Calculated properties

gas-phase dissociative ionization e⁻ + MoO2(OMe)2 → MoO2(OMe) + OCH3⁺ (rearranged) + 2 e⁻ by ωB97M-V//ωB97X-D3(BJ) (remark: not checked against measurements) → thermochemical threshold energy at 0 K 11.19 eV
Mo–O bond scission on electron attachment to gas-phase MoO giving Mo⁻ and neutral O by ωB97M-V//ωB97X-D3(BJ) (remark: not checked against measurements) → thermochemical threshold energy at 0 K 4.55 eV
gas-phase dissociative ionization e⁻ + ZrCp2Cl2 → ZrCpCl2 + Cp⁺ + 2 e⁻ by ωB97M-V//ωB97X-D3(BJ) (remark: not checked against measurements) → thermochemical threshold energy at 0 K 12.07 eV
dissociative attachment process e + SOBr → Br + SO⁻ in the gas phase by ωB97M-V//ωB97X-D3(BJ) (remark: not checked against measurements) → thermochemical threshold energy at 0 K 0.61 eV
formation of the SbH2⁺/F⁻ ion pair in electron collisions with free SbH2F molecules by PBE0-D3(BJ)//ωB97X-D3(BJ) (remark: not checked against measurements) → thermochemical threshold energy at 0 K 9.70 eV
formation of the MoBr3⁺/Cl⁻ ion pair in electron collisions with free MoClBr3 molecules by B2GP-PLYP-D3(BJ)//ωB97X-D3(BJ) (remark: not checked against measurements) → thermochemical threshold energy at 0 K 8.53 eV
the gas-phase dissociative electron attachment e⁻ + HSCH2CH2SH → HSCHCH2SH + H⁻, parent molecule: 1,2-ethanedithiol by PBE0-D3(BJ)//ωB97X-D3(BJ) (remark: not checked against measurements) → thermochemical threshold energy at 0 K 3.17 eV
dissociative attachment process e + SO2Br2 → O + SOBr2⁻ in the gas phase by PBE0-D3(BJ)//ωB97X-D3(BJ) (remark: not checked against measurements) → thermochemical threshold energy at 0 K 1.19 eV
the gas-phase dissociative electron attachment e⁻ + GeMe3(OtBu) → GeMe2(OtBu) + CH3⁻ by B2GP-PLYP-D3(BJ)//ωB97X-D3(BJ) (remark: not checked against measurements) → thermochemical threshold energy at 0 K 3.38 eV
gas-phase DEA reaction TaCl3I + e⁻ → TaCl2I + Cl⁻ by ωB97M-V//ωB97X-D3(BJ) (remark: not checked against measurements; a ground state's spin is unsure) → thermochemical threshold energy at 0 K 0.84 eV
H-atom loss on electron ionization of gaseous CHFClBr (products: CFClBr⁺ + H + 2 e⁻) by B2GP-PLYP-D3(BJ)//ωB97X-D3(BJ) (remark: this method's mean absolute error is over its lab check's limit) → thermochemical threshold energy at 0 K 12.09 eV
gas-phase DEA with rearrangement of the fragment anion (e⁻ + Zr(SH)2 → Zr(SH)⁻ + SH) by CCSD(T)//ωB97X-D3(BJ) (remark: not checked against measurements; a ground state's spin is unsure) → thermochemical threshold energy at 0 K 1.19 eV
the gas-phase dissociative electron attachment e⁻ + ZrHCl2 → ZrHCl⁻ + Cl by r2SCAN-D4//ωB97X-D3(BJ) (remark: not checked against measurements) → thermochemical threshold energy at 0 K 4.37 eV
the gas-phase ion-pair formation e⁻ + SnCl2(OH) → SnCl(OH)⁺ + Cl⁻ + e⁻ by r2SCAN-D4//ωB97X-D3(BJ) (remark: not checked against measurements) → thermochemical threshold energy at 0 K 8.00 eV
gas-phase DEA reaction CrOBr + e⁻ → CrO + Br⁻ by PBE0-D3(BJ)//ωB97X-D3(BJ) (remark: not checked against measurements) → thermochemical threshold energy at 0 K 0.39 eV
gas-phase dissociative electron attachment e⁻ + GaEt2Cl → GaEt2⁻ + Cl by r2SCAN-D4//ωB97X-D3(BJ) (remark: not checked against measurements) → thermochemical threshold energy at 0 K 3.73 eV
gas-phase dissociative ionization e⁻ + Ni(NMe2)2 → Ni(NMe2) + NMe2⁺ + 2 e⁻ by ωB97M-V//ωB97X-D3(BJ) (remark: not checked against measurements; a ground state's spin is unsure; the ion is taken intact, though it has a lower isomer) → thermochemical threshold energy at 0 K 11.62 eV
the gas-phase dissociative electron attachment e⁻ + SiH2Et2 → SiH2Et + C2H5⁻ by B2GP-PLYP-D3(BJ)//ωB97X-D3(BJ) (remark: not checked against measurements) → thermochemical threshold energy at 0 K 3.90 eV
the gas-phase ion-pair formation e⁻ + AuO → Au⁺ + O⁻ + e⁻ by PBE0-D3(BJ)//ωB97X-D3(BJ) (remark: not checked against measurements; includes a large, rough spin-orbit shift) → thermochemical threshold energy at 0 K 10.12 eV
gas-phase ion-pair formation e⁻ + Sn(CH2tBu)Cl3 → SnCl3⁻ + CH2tBu⁺ (rearranged) + e⁻ by ωB97M-V//ωB97X-D3(BJ) (remark: not checked against measurements) → thermochemical threshold energy at 0 K 5.19 eV
gas-phase DEA reaction SiF3O + e⁻ → SiF3 + O⁻ by r2SCAN-D4//ωB97X-D3(BJ) (remark: not checked against measurements) → thermochemical threshold energy at 0 K 3.44 eV
dissociative attachment process e + GaH3 → H + GaH2⁻ in the gas phase by B2GP-PLYP-D3(BJ)//ωB97X-D3(BJ) (remark: not checked against measurements) → thermochemical threshold energy at 0 K 2.28 eV
gas-phase dissociative ionization e⁻ + AlF3(OMe2) → AlF3 + Me2O⁺ + 2 e⁻ by PBE0-D3(BJ)//ωB97X-D3(BJ) (remark: not checked against measurements) → thermochemical threshold energy at 0 K 11.06 eV
gas-phase dissociative ionization e⁻ + SiMeBr3 → SiBr3⁺ + CH3 + 2 e⁻ by CCSD(T)//ωB97X-D3(BJ) (remark: not checked against measurements) → thermochemical threshold energy at 0 K 11.43 eV
gas-phase dissociative ionization e⁻ + 1,3-C4F6 → CF2CFCFCF + F⁺ + 2 e⁻, parent molecule: hexafluoro-1,3-butadiene by CCSD(T)//ωB97X-D3(BJ) → thermochemical threshold energy at 0 K 22.79 eV
Br⁻ formation from gas-phase MnBr by electron attachment with loss of atomic Mn by B2GP-PLYP-D3(BJ)//ωB97X-D3(BJ) (remark: not checked against measurements) → thermochemical threshold energy at 0 K -0.38 eV
gas-phase dissociative ionization e⁻ + Te2 → Te⁺ + Te + 2 e⁻, parent molecule: ditellurium by r2SCAN-D4//ωB97X-D3(BJ) (remark: not checked against measurements) → thermochemical threshold energy at 0 K 11.63 eV
dissociative electron ionisation of an isolated SnCl2Br2 molecule giving neutral SnClBr2, Cl⁺ and 2 outgoing electrons by ωB97M-V//ωB97X-D3(BJ) (remark: not checked against measurements) → thermochemical threshold energy at 0 K 16.49 eV
H-atom loss on electron ionization of gaseous SiH2(SH) (products: SiH(SH)⁺ + H + 2 e⁻) by CCSD(T)//ωB97X-D3(BJ) (remark: not checked against measurements) → thermochemical threshold energy at 0 K 11.10 eV
the gas-phase dissociative electron attachment e⁻ + Bi(SiH3)3 → Bi(SiH3)2⁻ + SiH3 by r2SCAN-D4//ωB97X-D3(BJ) (remark: not checked against measurements) → thermochemical threshold energy at 0 K 0.25 eV
H-atom loss on electron ionization of gaseous MoHF (products: MoF⁺ + H + 2 e⁻) by ωB97M-V//ωB97X-D3(BJ) (remark: not checked against measurements) → thermochemical threshold energy at 0 K 10.46 eV
reaction PH(SiH3)(g) + e⁻ → PH⁻(g) + SiH3(g) by B2GP-PLYP-D3(BJ)//ωB97X-D3(BJ) (remark: not checked against measurements) → thermochemical threshold energy at 0 K 1.88 eV